{"compound": "CrW3O12", "space_group": "P1", "method": "r2SCAN + spin-orbit coupling", "spin splitting ΔEVB [meV]": 0.00, "CB spin splitting [meV]": 49}